With PBE0-D3(BJ)/SMD//B3LYP-D4 with no outer waters, we obtain for the reaction [As(OH)$_3$] + C$_2$H$_4$O$_2$ ⇌ [As(C$_2$H$_3$O$_2$)(OH)$_2$] + H$_2$O in aqueous solution (ligand, in any protonation state: acetate) (remark: not checked against measurements, and ωB97M-V/SMD's mean absolute error on binding constants is 8.1 log units) a logarithm of the equilibrium constant (log_10 K) at 25 °C of -3.1.
Calculations on the reaction [Sn(HO$_2$)(OH)$_3$(H$_2$O)$_2$] + H$_2$O$_2$ ⇌ [Sn(HO$_2$)$_2$(OH)$_2$(H$_2$O)$_2$] + H$_2$O in aqueous solution (ligand, in any protonation state: peroxide) with ωB97M-V/SMD//B3LYP-D4 with no outer waters (remark: not checked against measurements, and ωB97M-V/SMD's mean absolute error on binding constants is 8.1 log units) yield a logarithm of the equilibrium constant (log_10 K) at 25 °C of -1.9 and a standard Gibbs energy of reaction (Δ$_r$G°) at 25 °C of 10.7 kJ/mol.
With ωB97M-V/SMD//B3LYP-D4 with 12 explicit outer waters, we obtain for the reaction [Zr(OH)$_2$(H$_2$O)$_6$]²⁺ + NH$_3$ ⇌ [Zr(NH$_3$)(OH)$_2$(H$_2$O)$_5$]²⁺ + H$_2$O in aqueous solution (remark: not checked against measurements, and ωB97M-V/SMD's mean absolute error on binding constants is 1.8 log units) a logarithm of the equilibrium constant (log_10 K) at 25 °C of -0.5 and a standard Gibbs energy of reaction (Δ$_r$G°) at 25 °C of 2.7 kJ/mol.
Calculations on the aqueous equilibrium [TaF3(OH)2(H2O)] + HF ⇌ [TaF4(OH)(H2O)] + H2O with r2SCAN-D4/SMD//B3LYP-D4 with 12 explicit outer waters (remark: not checked against measurements, and ωB97M-V/SMD's mean absolute error on binding constants is 1.8 log units) yield a logarithm of the equilibrium constant (log_10 K) at 25 °C of 4.2.
Calculations on [NbF$_4$(OH)(H$_2$O)](aq) + HF ⇌ [NbF$_5$(H$_2$O)$_2$](aq) with PBE0-D3(BJ)/SMD//B3LYP-D4 with no outer waters (remark: not checked against measurements, and ωB97M-V/SMD's mean absolute error on binding constants is 8.1 log units) yield a logarithm of the equilibrium constant (log_10 K) at 25 °C of 0.7.
With ωB97M-V/SMD//B3LYP-D4 with 12 explicit outer waters, we obtain for [B(OH)$_3$](aq) + H$_3$PO$_4$ ⇌ [B(H$_2$PO$_4$)(OH)$_2$(H$_2$O)](aq) (ligand, in any protonation state: phosphate) (remark: not checked against measurements, and ωB97M-V/SMD's mean absolute error on binding constants is 1.8 log units) a logarithm of the equilibrium constant (log_10 K) at 25 °C of -1.2 and a standard Gibbs energy of reaction (Δ$_r$G°) at 25 °C of 6.6 kJ/mol.
Calculations on the reaction [WO$_4$]²⁻ + HF ⇌ [WO$_3$F(OH)]²⁻ in aqueous solution with PBE0-D3(BJ)/SMD//B3LYP-D4 with no outer waters (remark: not checked against measurements, and ωB97M-V/SMD's mean absolute error on binding constants is 8.1 log units) yield a logarithm of the equilibrium constant (log_10 K) at 25 °C of 3.6.
Calculations on the equilibrium in water between reactants [TaO(OH)$_4$(H$_2$O)]⁻ + H$_2$O$_2$ and products [Ta(O$_2$)(OH)$_4$(H$_2$O)]⁻ + H$_2$O (ligand, in any protonation state: peroxide) with r2SCAN-D4/SMD//B3LYP-D4 with no outer waters (remark: not checked against measurements, and ωB97M-V/SMD's mean absolute error on binding constants is 8.1 log units) yield a logarithm of the equilibrium constant (log_10 K) at 25 °C of 7.4.
Calculations on [Sb(OH)$_4$]⁻(aq) + Cl⁻(aq) + H⁺(aq) ⇌ [SbCl(OH)$_3$]⁻(aq) + H$_2$O with r2SCAN-D4/SMD//B3LYP-D4 with no outer waters and a literature proton hydration energy (remark: not checked against measurements, and ωB97M-V/SMD's mean absolute error on binding constants is 8.1 log units) yield a logarithm of the equilibrium constant (log_10 K) at 25 °C of 18.5.
Calculations on the reaction [Si(OH)$_4$] + C$_2$H$_5$NO$_2$ ⇌ [Si(C$_2$H$_4$NO$_2$)(OH)$_3$] + H$_2$O in aqueous solution (ligand, in any protonation state: glycinate) with r2SCAN-D4/SMD//B3LYP-D4 with 12 explicit outer waters (remark: not checked against measurements, and ωB97M-V/SMD's mean absolute error on binding constants is 1.8 log units) yield a logarithm of the equilibrium constant (log_10 K) at 25 °C of -9.6.
With r2SCAN-D4/SMD//B3LYP-D4 with no outer waters, we obtain for the reaction [Sb(OH)$_3$] + C$_2$H$_2$O$_4$ ⇌ [Sb(C$_2$O$_4$)(OH)(H$_2$O)] + H$_2$O in aqueous solution (ligand, in any protonation state: oxalate) (remark: not checked against measurements, and ωB97M-V/SMD's mean absolute error on binding constants is 8.1 log units) a logarithm of the equilibrium constant (log_10 K) at 25 °C of 5.1.
Calculations on the aqueous equilibrium [Ti(C6H4O2)(OH)2(H2O)2] + C6H6O2 ⇌ [Ti(C6H4O2)2(H2O)2] + 2 H2O (ligand, in any protonation state: catecholate) with ωB97M-V/SMD//B3LYP-D4 with 12 explicit outer waters (remark: not checked against measurements, and ωB97M-V/SMD's mean absolute error on binding constants is 1.8 log units) yield a logarithm of the equilibrium constant (log_10 K) at 25 °C of 5.2 and a standard Gibbs energy of reaction (Δ$_r$G°) at 25 °C of -29.7 kJ/mol.
Calculations on the aqueous equilibrium [NbO(OH)4(H2O)]⁻ + C2H5NO2 ⇌ [NbO(C2H4NO2)(OH)3]⁻ + 2 H2O (ligand, in any protonation state: glycinate) with LC-ωPBE-D3(BJ)/SMD//B3LYP-D4 with no outer waters (remark: not checked against measurements, and ωB97M-V/SMD's mean absolute error on binding constants is 8.1 log units) yield a logarithm of the equilibrium constant (log_10 K) at 25 °C of 7.0.
With PBE0-D3(BJ)/SMD//B3LYP-D4 with no outer waters, we obtain for [MoO$_2$(OH)$_2$(H$_2$O)](aq) + C$_6$H$_6$O ⇌ [MoO$_2$(C$_6$H$_5$O)(OH)(H$_2$O)$_2$](aq) (ligand, in any protonation state: phenolate) (remark: not checked against measurements, and ωB97M-V/SMD's mean absolute error on binding constants is 8.1 log units) a logarithm of the equilibrium constant (log_10 K) at 25 °C of -3.1.
Calculations on the aqueous equilibrium [VO2(H2O)4]⁺ + C6H6O2 ⇌ [VO(C6H5O2)(OH)(H2O)2]⁺ + 2 H2O (ligand, in any protonation state: catecholate) with r2SCAN-D4/SMD//B3LYP-D4 with no outer waters (remark: not checked against measurements, and ωB97M-V/SMD's mean absolute error on binding constants is 8.1 log units) yield a logarithm of the equilibrium constant (log_10 K) at 25 °C of 3.9.
With PBE0-D3(BJ)/SMD//B3LYP-D4 with 12 explicit outer waters, we obtain for ligand substitution in aqueous medium ([Ti(OH)$_4$(H$_2$O)$_2$] + C$_9$H$_7$NO ⇄ [Ti(C$_9$H$_6$NO)(OH)$_3$(H$_2$O)] + 2 H$_2$O) (ligand, in any protonation state: 8-hydroxyquinolinate) (remark: not checked against measurements, and ωB97M-V/SMD's mean absolute error on binding constants is 1.8 log units) a logarithm of the equilibrium constant (log_10 K) at 25 °C of 13.5.
Calculations on the equilibrium in water between reactants [SiO(OH)$_3$]⁻ + C$_4$H$_6$O$_5$ and products [Si(C$_4$H$_4$O$_5$)(OH)$_3$]⁻ + H$_2$O (ligand, in any protonation state: L-malate) with ωB97M-V/C-PCM//B3LYP-D4 with no outer waters (remark: not checked against measurements, and ωB97M-V/SMD's mean absolute error on binding constants is 8.1 log units) yield a logarithm of the equilibrium constant (log_10 K) at 25 °C of 12.4.
Calculations on the reaction [TaF$_2$(OH)$_3$(H$_2$O)] + HF ⇌ [TaF$_3$(OH)$_2$(H$_2$O)] + H$_2$O in aqueous solution with r2SCAN-D4/SMD//B3LYP-D4 with 12 explicit outer waters (remark: not checked against measurements, and ωB97M-V/SMD's mean absolute error on binding constants is 1.8 log units) yield a logarithm of the equilibrium constant (log_10 K) at 25 °C of 2.9.
With DLPNO-CCSD(T)/CBS//B3LYP-D4 plus ωB97M-V/SMD solvation with no outer waters and a literature proton hydration energy, we obtain for the aqueous equilibrium [TaO(OH)3(H2O)2] + Cl⁻ + H⁺ ⇌ [TaCl(OH)4(H2O)] + H2O (remark: not checked against measurements, and ωB97M-V/SMD's mean absolute error on binding constants is 8.1 log units) a logarithm of the equilibrium constant (log_10 K) at 25 °C of 6.0.
Calculations on the ligand exchange [Pt(OH)$_4$(H$_2$O)$_2$] + Cl⁻ + H⁺ ⇌ [PtCl(OH)$_3$(H$_2$O)$_2$] + H$_2$O in water with LC-ωPBE-D3(BJ)/SMD//B3LYP-D4 with no outer waters and a literature proton hydration energy (remark: not checked against measurements, and ωB97M-V/SMD's mean absolute error on binding constants is 8.1 log units) yield a logarithm of the equilibrium constant (log_10 K) at 25 °C of 15.7.
Calculations on the aqueous equilibrium [TaO(OH)3(H2O)2] + C2H5NO2 ⇌ [TaO(C2H4NO2)(OH)2(H2O)] + 2 H2O (ligand, in any protonation state: glycinate) with r2SCAN-D4/SMD//B3LYP-D4 with 12 explicit outer waters (remark: not checked against measurements, and ωB97M-V/SMD's mean absolute error on binding constants is 1.8 log units) yield a logarithm of the equilibrium constant (log_10 K) at 25 °C of 1.9.
Calculations on the reaction [Si(OH)$_4$] + C$_6$H$_8$O$_7$ ⇌ [Si(C$_6$H$_6$O$_7$)(OH)$_2$(H$_2$O)] + H$_2$O in aqueous solution (ligand, in any protonation state: citrate) with ωB97M-V/SMD//B3LYP-D4 with 12 explicit outer waters plus a DLPNO-CCSD(T) correction found without them (remark: not checked against measurements, and ωB97M-V/SMD's mean absolute error on binding constants is 1.8 log units) yield a logarithm of the equilibrium constant (log_10 K) at 25 °C of 0.0.
With ωB97M-V/C-PCM//B3LYP-D4 with no outer waters, we obtain for the aqueous equilibrium [Ti(OH)4(H2O)2] + C2H5NO2 ⇌ [Ti(C2H4NO2)(OH)3(H2O)] + 2 H2O (ligand, in any protonation state: acetohydroxamate) (remark: not checked against measurements, and ωB97M-V/SMD's mean absolute error on binding constants is 8.1 log units) a logarithm of the equilibrium constant (log_10 K) at 25 °C of 10.9.
With PBE0-D3(BJ)/SMD//B3LYP-D4 with 12 explicit outer waters, we obtain for the aqueous equilibrium [Ti(OH)4(H2O)2] + C3H7NO2 ⇌ [Ti(C3H6NO2)(OH)3(H2O)] + 2 H2O (ligand, in any protonation state: L-alaninate) (remark: not checked against measurements, and ωB97M-V/SMD's mean absolute error on binding constants is 1.8 log units) a logarithm of the equilibrium constant (log_10 K) at 25 °C of 6.5.
Calculations on the reaction [TaO(OH)$_3$(H$_2$O)$_2$] + C$_3$H$_7$NO$_2$ ⇌ [Ta(C$_3$H$_7$NO$_2$)(OH)$_5$] + H$_2$O in aqueous solution (ligand, in any protonation state: β-alaninate) with PBE0-D3(BJ)/SMD//B3LYP-D4 with 12 explicit outer waters (remark: not checked against measurements, and ωB97M-V/SMD's mean absolute error on binding constants is 1.8 log units) yield a logarithm of the equilibrium constant (log_10 K) at 25 °C of 2.3.
Calculations on the aqueous equilibrium [Sn(OH)6]²⁻ + HF ⇌ [SnF(OH)5]²⁻ + H2O with PBE0-D3(BJ)/SMD//B3LYP-D4 with 12 explicit outer waters (remark: not checked against measurements, and ωB97M-V/SMD's mean absolute error on binding constants is 1.8 log units) yield a logarithm of the equilibrium constant (log_10 K) at 25 °C of 6.4.
With ωB97M-V/SMD//B3LYP-D4 with 12 explicit outer waters, we obtain for the reaction [Zr(OH)$_4$(H$_2$O)$_2$] + C$_2$H$_4$O$_3$ ⇌ [Zr(C$_2$H$_2$O$_3$)(OH)$_2$(H$_2$O)$_3$] + H$_2$O in aqueous solution (ligand, in any protonation state: glycolate) (remark: not checked against measurements, and ωB97M-V/SMD's mean absolute error on binding constants is 1.8 log units) a logarithm of the equilibrium constant (log_10 K) at 25 °C of 10.3 and a standard Gibbs energy of reaction (Δ$_r$G°) at 25 °C of -58.8 kJ/mol.
With ωB97M-V/SMD//B3LYP-D4 with no outer waters, we obtain for the aqueous equilibrium [Zr(OH)4(H2O)2] + C5H8O2 ⇌ [Zr(C5H7O2)(OH)3(H2O)] + 2 H2O (ligand, in any protonation state: acetylacetonate) (remark: not checked against measurements, and ωB97M-V/SMD's mean absolute error on binding constants is 8.1 log units) a logarithm of the equilibrium constant (log_10 K) at 25 °C of 7.7 and a standard Gibbs energy of reaction (Δ$_r$G°) at 25 °C of -43.7 kJ/mol.
Calculations on ligand substitution in aqueous medium ([TaO(OH)$_3$(H$_2$O)$_2$] + C$_4$H$_6$O$_5$ ⇄ [Ta(C$_4$H$_4$O$_5$)(OH)$_3$(H$_2$O)] + 2 H$_2$O) (ligand, in any protonation state: L-malate) with DLPNO-CCSD(T)/CBS//B3LYP-D4 plus ωB97M-V/SMD solvation with no outer waters (remark: not checked against measurements, and ωB97M-V/SMD's mean absolute error on binding constants is 8.1 log units) yield a logarithm of the equilibrium constant (log_10 K) at 25 °C of 7.6.
Calculations on the aqueous equilibrium [B(OH)4]⁻ + C3H4O4 ⇌ [B(C3H2O4)(OH)2]⁻ + 2 H2O (ligand, in any protonation state: malonate) with PBE0-D3(BJ)/SMD//B3LYP-D4 with no outer waters (remark: not checked against measurements, and ωB97M-V/SMD's mean absolute error on binding constants is 8.1 log units) yield a logarithm of the equilibrium constant (log_10 K) at 25 °C of 12.2.
Calculations on the equilibrium in water between reactants [NbOF(OH)$_3$(H$_2$O)]⁻ + HF and products [NbOF$_2$(OH)$_2$(H$_2$O)]⁻ + H$_2$O with DLPNO-CCSD(T)/CBS//B3LYP-D4 plus ωB97M-V/SMD solvation with no outer waters (remark: not checked against measurements, and ωB97M-V/SMD's mean absolute error on binding constants is 8.1 log units) yield a logarithm of the equilibrium constant (log_10 K) at 25 °C of 9.6.
Calculations on the aqueous equilibrium [Zr(OH)4(H2O)2] + NCS⁻ + H⁺ ⇌ [Zr(NCS)(OH)3(H2O)2] + H2O (ligand, in any protonation state: thiocyanate) with r2SCAN-D4/SMD//B3LYP-D4 with 12 explicit outer waters (remark: not checked against measurements, and ωB97M-V/SMD's mean absolute error on binding constants is 1.8 log units) yield a logarithm of the equilibrium constant (log_10 K) at 25 °C of 3.3.